Calculated properties

formula; space group; system; method; remark; result
wurtzite zinc monoxide; -; V(O)-S(O), total spin moment of 0 μB in the +2 charge state and 1 μB in the +1 charge state, with a metastable structure in the +1 charge state; r2SCAN meta-GGA; "one charge is never the lowest (negative U); from an extrapolated curve; such values missed their lab check"; "relaxation energy in charge state +1, from the equilibrium geometry of charge state +2 0.87 eV; electron–phonon coupling strength (Huang–Rhys factor) in charge state +1, from the geometry of charge state +2 52"
4H-SiC:O (P63mc, [O] = 3.0×10²¹ cm⁻³, 6.25% of Si sites); -; neutral dopants periodically arranged on quasi-cubic sites (4 C neighbors, C_s symmetry), undoped lattice constants from r2SCAN, SOC omitted; r2SCAN meta-GGA; "not checked against measurements; the structure may be peculiar to so small a cell; another form is close in energy, and other methods may prefer it"; "shift upon doping of the 4th-lowest conduction-band-edge sublevel 0.726 eV; spectral weight fraction of the fourth-lowest component of the split conduction band edge 10 %"
gaseous NbOBr; -; name: bromooxoniobium; G0W0@ωB97X-D3(BJ)//ωB97X-D3(BJ); not checked against measurements; "BE of occupied level 7 (levels counted from the highest, degeneracies grouped) 12.6 eV; BE of occupied level 8 (levels counted from the highest, degeneracies grouped) 12.7 eV; BE of occupied level 9 (levels counted from the highest, degeneracies grouped) 12.9 eV; BE of occupied level 10 (levels counted from the highest, degeneracies grouped) 23.1 eV; BE of occupied level 11 (levels counted from the highest, degeneracies grouped) 27.2 eV"
interstitial F at the coincidence interface of Pnma NiSi(010) with Ta-terminated WC-type TaN(0001); -; most stable interstitial site that displaces no host atom, one solute atom per 1.42 nm², matched at 5:19 surface cells, rotated by 7.4°, TaN strained by 3.5% and -3%; r2SCAN meta-GGA; "not checked against measurements; an idealized interface, with no sites tried inside the TaN"; segregation energy referenced to an interstitial site in bulk NiSi (negative values favor segregation) -2.35 eV
clean β-Si3N4 (0001) surface after reconstruction; -; one impact of a neutral 25 eV Cl atom, incident at 90° to the surface plane, undeflected path 1.78 Å from N and 0.46 Å from Si, respectively 0.8 and 1.9 Å beneath the highest host atom, depth positive below that atom, target temperature 0 K; r²SCAN molecular dynamics; one trajectory, not a mean; "depth z of the projectile 0.8 fs into the simulation -2.11 angstrom; depth z of the projectile 6.1 fs into the simulation -1.48 angstrom; depth z of the projectile 11.4 fs into the simulation -0.85 angstrom; depth z of the projectile 16.8 fs into the simulation -0.22 angstrom; depth z of the projectile 22.8 fs into the simulation 0.40 angstrom; depth z of the projectile 25 fs into the simulation 0.56 angstrom"
diamond(111), with one H on each top C atom; -; "Zn atom (in C2H5Zn; bonded to C, and to C of the surface) of the adsorbed product of the step C-H* + ZnEt2 → C-ZnEt* + C2H6, coverage = 1.14/nm2"; HSE06 ΔSCF on r²SCAN+rVV10 geometries; "not checked against measurements; the product may have lower forms"; core-level Zn 2p3/2 binding-energy shift relative to Zn bonded to 2 C in gaseous ZnEt2 -2.06 eV
adsorbed SiH3SiHSiH3 on the silicon-terminated (10-12) surface of TaSi2 already bearing 3.9 N(CH3)2 per square nanometer; -; cell cross-section 1.53 nm^2; RPBE//rev-vdW-DF2; "the same calculation in rev-vdW-DF2 missed its lab check on clean surfaces; the layer rearranges into a higher form than its reference, and a lower one may exist; an adsorbed state may be short-lived"; formation energy ΔE_f with respect to gaseous SiH4 and H2 1.23 eV
elementary step *CH2CCHCCH → *CH2CCHCC + *H over Sc/Si-terminated ScSi(010) (lattice parameters ordered c < a < b); -; -; harmonic transition-state theory on rev-vdW-DF2; this method missed its lab check on barriers; "log10 of the rate constant of the forward reaction in s⁻¹ at 200 °C -0.9; log10 of the rate constant of the forward reaction in s⁻¹ at 300 °C 1.7; log10 of the rate constant of the forward reaction in s⁻¹ at 400 °C 3.5; log10 of the backward rate constant in site⁻¹ s⁻¹ at 300 °C and unit coverages 4.6; log10 γ at 300 °C, γ = reaction probability per gas-surface collision 0.0"
wurtzite gallium mononitride; P63mc; Si(Ga)-Mn(Ga), charge 0, spin 5/2, about Cs symmetry, nucleus: Ga with 4 N at 1.90 to 2.03 Å, 3.17 Å from the atom with the most spin, mean of 2 alike; DD-PBE0 on HSE06 geometries; -; "nuclear quadrupole coupling constant (NQCC) of gallium-69 17.0 MHz; net spin within the atom's Voronoi cell 0.008 electrons"
inward diffusion of H at the Al-terminated γ-TiAl(110) surface; -; indices of the four-atom cell, the most weakly bound atom of an adsorbed layer of 10.2 H atoms/nm² (7 per cell), with the others left on the surface, from its most stable site up to 2.15 Å deep to that 2.15 to 5 Å deep, no tunneling; RPBE + harmonic transition-state theory on rescaled rev-vdW-DF2 geometries and vibrations; not checked against measurements; "log₁₀[k(200 °C)/s⁻¹] 7.7; log₁₀[k(300 °C)/s⁻¹] 8.5; log₁₀[k(400 °C)/s⁻¹] 9.2"
sapphire (aluminum(III) oxide); -; Cu(i)-Mg(Al), charge +1, spin 1/2, about C1 symmetry, nucleus: Cu with 6 O at 1.94 to 2.09 Å, 1 Mg at 2.20 Å and 1 Al at 2.26 Å, part of the defect and with the most spin; HSE06 hybrid DFT; not checked against measurements; "nuclear quadrupole coupling constant e²qQ/h of ⁶³Cu 125 MHz; η 0.26"
gas-phase dissociative ionization e⁻ + Ti(NH2)3(NMe2) → Ti(NH2)3 + NMe2⁺ (rearranged) + 2 e⁻; -; -; PBE0-D3(BJ)//ωB97X-D3(BJ); not checked against measurements; 0 K thermochemical limit for the reaction 8.96 eV
previously adsorbate-free (110) face of rutile-structure TiO2 loaded with 5.2 HBr per square nanometer; -; removal of one surface atom as TiBr4(g), 1.15 nm^2 surface supercell; rev-vdW-DF2//r²SCAN+rVV10; "not checked against measurements; a rebuilt layer, which a real surface needn't reach; an upper bound; sensitive to the slab's thickness"; ΔE_removal at the most favorable site found, with any ligands drawn from the surface 2.93 eV
OH-terminated SiO2(101) (α-cristobalite, single silanols, 4.9 OH nm⁻²); -; etch step (*NH)Si(CH3)3 + HCl(g) → *NH2 + SiCl(CH3)3(g) (HCl breaking the last Si-N back bond), supercell cross-section 1.63 nm²; HSE06-D3(BJ)//r²SCAN+rVV10 with a CCSD(T) cluster correction; "r2SCAN+rVV10 missed its lab check on barriers; a higher saddle may lie on the way; the saddle covers only a later part of the step"; "E_a (from the adsorbed state) 1.08 eV; ΔE‡ measured from the separated reactants 0.32 eV"
freestanding (101)-oriented tetragonal ZrO2 (P42/nmc) thin film with a thickness of 6 cation layers; -; indexing cell: 3.6 × 3.6 × 5.2 Å, surfaces: bare, defects per 45 Å² cell: 2 Nd_Zr and 1 V_O, dopant position: outermost cation layer; r²SCAN+rVV10; not checked against measurements; "E_sol, Nd from hexagonal Nd2O3, monoclinic ZrO2 given off -0.867 eV per Nd; dopant-induced shift in the vacuum-level step ΔE_vac (dopant side minus far side) -0.25 eV"
cubic gallium monophosphide; -; Si(P) defect, charge 0, spin 1/2, about Cs symmetry, nucleus: Ga with 3 P at 2.35 to 2.39 Å and 1 Si at 2.37 Å, 2.37 Å from the atom with the most spin, mean of 2 alike; PBEsol on HSE06 geometries; "probably depends on the cell's size; sensitive to the k-mesh; the isotropic part lacks core polarization"; "⁶⁹Ga isotropic hyperfine coupling -5.17 MHz; dipolar hyperfine coupling T(⁶⁹Ga) (A∥ = A_iso + 2T) 4.27 MHz"
amorphous InGaZnO4 with a surface OH density of 6.9 nm⁻²; -; band of the bend of OH bonded to Ga (one mode per cell) at the reacting site before the step O-H* + O-SiMe2(NMe2)* → (O)2SiMe2* + HNMe2 (earlier: SiMe2(NMe2)2 binds at O-H and loses NMe2 as HNMe2), supercell cross-section 1.2 nm²; r²SCAN+rVV10; "such values missed their lab check in r2SCAN+rVV10; one small patch, and a learned potential made the glass"; harmonic vibrational wavenumber ν̃ 835 cm^-1
β-Ga2O3; C2/m; S on O's site next to a vacancy of Ga, charge 0, spin 1/2, on the Ga site with 4 O at a mean 1.84 Å and the O site with 3 Ga at a mean 1.87 Å, about C1 symmetry, nucleus: Ga with 6 O at 1.95 to 2.13 Å, 3.43 Å from the atom with the most spin; r²SCAN on HSE06 geometries; "a lower, rearranged state exists; the isotropic part lacks core polarization; in a test radical the isotropic part was over 25% off the all-electron value"; "⁶⁹Ga isotropic hyperfine coupling -31.3 MHz; dipolar hyperfine coupling T(⁶⁹Ga) (A∥ = A_iso + 2T) 0.31 MHz"
inward diffusion of B at the Mo(100) surface; -; 1.3 B atoms/nm², from its most stable site on the surface to that up to 2.15 Å deep; r²SCAN+rVV10 + harmonic transition-state theory on rescaled rev-vdW-DF2 geometries and vibrations; "not checked against measurements; the saddle leads to a state with a displaced host atom"; "log₁₀[k(200 °C)/s⁻¹] -10.6; log₁₀[k(300 °C)/s⁻¹] -6.4; log₁₀[k(400 °C)/s⁻¹] -3.5"
Si3H8 on Si-terminated CoSi2(111) pre-covered with 3.4 EtCp nm⁻²; -; cell cross-section 1.49 nm^2; rev-vdW-DF2; "this method missed its lab check on clean surfaces; the layer has a lower arrangement that the search missed"; binding energy to the surface (negative if bound) -0.45 eV
an O vacancy with added N near the interface of amorphous HfO2 on amorphous SiO2; -; 0.3 Å into the amorphous HfO2 from interface 1; HSE06 hybrid DFT; "one site in one model; a metastable level; this method missed its lab check"; "+1/0 CTL referenced to the VBM of amorphous HfO2 1.68 eV; 0/-1 CTL referenced to the VBM of amorphous HfO2 1.57 eV"
4H-carborundum; -; Ge(Si)-B(C), 4H polytype, charge 0, spin 1/2, on the hexagonal site of Si and the quasi-cubic site of C, about C1 symmetry, nucleus: B with 3 Si at 1.91 to 1.98 Å and 1 Ge at 2.01 Å, part of the defect and with the most spin; HSE06 hybrid DFT; in a test radical the isotropic part was over 25% off the all-electron value; "smallest-magnitude principal value of the ¹¹B hyperfine tensor -12.0 MHz; principal ¹¹B hyperfine coupling constant with the second-largest absolute value -12.7 MHz; boron-11 HFC principal value (largest in magnitude) 53.6 MHz; part of the ¹¹B hyperfine constant a_iso due to core-electron spin polarization -28.6 MHz"
amorphous In-Zn oxide (In:Zn = 1:2); -; "O atom (bonded to 2 In and 2 Zn; 3.44 Å from the defect) at interstitial H (charge -1; as a hydroxyl; nearest metals In at 2.5 Å, In at 2.6 Å, In at 2.8 Å, In at 2.9 Å and In at 3.3 Å)"; HSE06 on r²SCAN geometries; "such values missed their lab check; a learned potential made the glass; metals trap two of the electrons, and in HSE06 such forms are almost never as stable as charge +1; includes a lasting rearrangement of the glass"; ¹⁷O C_Q 2.98 MHz
columbium carbide; Fm-3m; F(i) migration, ground state F on a C site with the C atom pushed out, 1 bar each of HF and H2, dilute limit, no compound formation; RPBE + harmonic transition-state theory on rescaled r²SCAN geometries and vibrations; "not checked against measurements; the defect's cell may have distorted, which slightly raises its energy; one saddle of the network is mostly a move of host atoms, with an assumed prefactor"; "log₁₀[Φ/(atoms m⁻¹ s⁻¹)] at 100 °C -71.2; log₁₀[Φ/(atoms m⁻¹ s⁻¹)] at 400 °C -31.7; log₁₀[Φ/(atoms m⁻¹ s⁻¹)] at 800 °C -13.4"